First-principles data

reaction Ru(Me-amd)2(CO)2* → Ru(Me-amd)2(CO)* + CO* on Ru(0001) precovered with 23.9 B per nm², 1.59 nm² cell, Me-amd: N,N'-dimethylacetamidinate by RPBE//rev-vdW-DF2 (remark: the barrier may be too high, as the path starts above the reactants' lowest state; the surface itself rearranges; the search may have missed a lower arrangement of the layer) => E_TS − E(gas-phase reactant) 3.09 eV
Mo(N(CH3)2)4* dissociation to Mo(CH3NCH2)(N(CH3)2)3* + H* on the Mo(321) slab with a pre-existing Si adlayer of 5.4 atoms per nm², periodic surface cell of 1.67 square nanometres by RPBE//rev-vdW-DF2 => E_TS − E(gas-phase reactant) 0.99 eV
CH3CH2I(a) → C2H5(a) + I(a) on the Ir(111) surface with a preadsorbed iodine density of 4.8 atoms/nm², periodic surface cell of 1.03 square nanometres by RPBE//rev-vdW-DF2 (remark: any barrier to entering the layer is left out; further bonds break past the saddle) => E_TS − E(gas-phase reactant) 1.21 eV
transfer of one hydrogen atom from CH3CH2OH* to the surface, leaving CH2CH2OH*, on Rh(111) initially covered with 1.9 Cp rings/nm², periodic surface cell of 1.57 square nanometres by rev-vdW-DF2 (remark: this method missed its lab check on clean surfaces' barriers; any barrier to entering the layer is left out) => E_TS − E(gas-phase reactant) 0.09 eV
Cu(dmap)2* → Cu(CH3N(CH3)CH2CH(CH2)O)(dmap)* + H*, θ-CuAl2(001) (Al-terminated), 2.7 CH3CH(CH2)CH3 nm⁻² precoverage, 1.83 nm² cell, dmap: 1-dimethylamino-2-propoxide by RPBE//rev-vdW-DF2 (remark: the surface itself rearranges; the layer rearranges into a higher form than its reference, and a lower one may exist; the search may have missed a lower arrangement of the layer; any barrier to entering the layer is left out) => E_TS − E(gas-phase reactant) 1.75 eV
reaction Ti(CH3)Cl3* → Ti(CH2)Cl3* + H* on Al-terminated γ-TiAl(110) precovered with 8.8 CH3 per nm², periodic surface cell of 1.37 square nanometres by optB88-vdW//rev-vdW-DF2 (remark: the same calculation in rev-vdW-DF2 missed its lab check on clean surfaces' barriers; the layer has a lower arrangement that the search missed; the surface itself rearranges; the search may have missed a lower arrangement of the layer; may include a further rebuilding of the surface; the layer is metastable; any barrier to entering the layer is left out; only an estimate, as no saddle converged) => E_TS − E(gas-phase reactant) 0.31 eV
the reaction SiH3Cl* → SiH3* + Cl* on Si-terminated CoSi2(111) precovered with 9.9 Cl per nm², 1.12 nm² cell by optB88-vdW//rev-vdW-DF2 (remark: the same calculation in rev-vdW-DF2 missed its lab check on clean surfaces' barriers; the layer has a lower arrangement that the search missed; the saddle has no imaginary mode on a rigid slab; the layer rearranges into a higher form than its reference, and a lower one may exist; may include a further rebuilding of the surface; DFT didn't follow the whole path) => E_TS − E(gas-phase reactant) 3.67 eV
the reaction MoO2Cl2* → MoO2Cl* + Cl* on Si-terminated tetragonal MoSi2(112) precovered with 6.5 CH3 per nm², 1.24 nm² cell by RPBE//rev-vdW-DF2 (remark: the layer has a lower arrangement that the search missed; the surface itself rearranges; the layer rearranges into a higher form than its reference, and a lower one may exist; may include a further rebuilding of the surface) => E_TS − E(gas-phase reactant) 0.13 eV, coverage-induced shift of the transition-state energy from its clean-surface value, both relative to the gas phase 1.33 eV
the reaction Si3H8* → SiH3SiH2SiH2* + H* on Si-terminated TaSi2(10-12) precovered with 7.9 CH3O per nm², 1.53 nm² cell by r2SCAN+rVV10//rev-vdW-DF2 (remark: the same calculation in rev-vdW-DF2 missed its lab check on clean surfaces' barriers; the layer has a lower arrangement that the search missed; the surface itself rearranges; counts from the reactant's rearranged layer; the top may be too high, as its layer is in a higher form than the reactant's; the search may have missed a lower arrangement of the layer; may include a further rebuilding of the surface; getting through the layer probably has a higher barrier) => E_TS − E(gas-phase reactant) 0.61 eV
reaction Al(CH3CH(CH2)CH3)3* → Al(CH3CH(CH2)CH3)2* + CH3CH(CH2)CH3* on Al/Sc-terminated Al3Sc(111) precovered with 2.0 Me-amd per nm², 2.03 nm² cell, Me-amd: N,N'-dimethylacetamidinate by RPBE//rev-vdW-DF2 (remark: the layer rearranges into a higher form than its reference, and a lower one may exist) => E_TS − E(gas-phase reactant) 2.21 eV, coverage-induced shift of the transition-state energy from its clean-surface value, both relative to the gas phase 1.53 eV
reaction Pt(CH3)2(CO)2* → Pt(CH2)(CH3)(CO)2* + H* on Si-terminated PtSi(011) (axes b < a < c) precovered with 2.5 H per nm², periodic surface cell of 1.58 square nanometres by optB88-vdW//rev-vdW-DF2 (remark: the same calculation in rev-vdW-DF2 missed its lab check on clean surfaces' barriers) => E_TS − E(gas-phase reactant) 0.04 eV, coverage-induced shift of the transition-state energy from its clean-surface value, both relative to the gas phase 0.72 eV
reaction Sc(Me-amd)Cp2* → Sc(Me-amd)(Cp)* + (Cp)* on Sc/Si-terminated ScSi(010) (axes c < a < b), Me-amd: N,N'-dimethylacetamidinate by RPBE//rev-vdW-DF2 (remark: the top lies below the separated reactants or products) => E_TS − E(gas-phase reactant) 0.02 eV
the reaction SiH2I2* → SiHI2* + H* on Si-terminated NbSi2(10-12) precovered with 7.8 CH3O per nm², 1.53 nm² cell by optB88-vdW//rev-vdW-DF2 (remark: the same calculation in rev-vdW-DF2 missed its lab check on clean surfaces' barriers; the barrier may be too high, as the path starts above the reactants' lowest state; the surface itself rearranges; the layer rearranges into a higher form than its reference, and a lower one may exist; the barrier may be too low, as DFT didn't follow the whole path) => E_TS − E(gas-phase reactant) 0.93 eV
reaction CO* → C* + O* on Al/Co-terminated CoAl(110) precovered with 6.6 AlCl per nm², periodic surface cell of 0.91 square nanometres by rev-vdW-DF2 (remark: this method missed its lab check on clean surfaces' barriers; any barrier to entering the layer is left out) => E_TS − E(gas-phase reactant) -0.07 eV
reaction Co(acac)3* → Co(CH3C(O)CHC(CH2)O)(acac)2* + H* on Co/Si-terminated CoSi(100) precovered with 1.3 acac per nm², 1.56 nm² cell, acac: acetylacetonate by optB88-vdW//rev-vdW-DF2 (remark: the same calculation in rev-vdW-DF2 missed its lab check on clean surfaces' barriers; any barrier to entering the layer is left out) => E_TS − E(gas-phase reactant) -0.35 eV
reaction Ni(iPr-dad)2* → Ni(CH3CH(CH3)NCHCHNC(CH3)CH3)(iPr-dad)* + H* on Ni/Si-terminated NiSi(111) precovered with 3.9 CH3 per nm², 1.54 nm² cell, iPr-dad: 1,4-diisopropyl-1,4-diazabutadiene by RPBE//rev-vdW-DF2 (remark: any barrier to entering the layer is left out) => E_TS − E(gas-phase reactant) 2.09 eV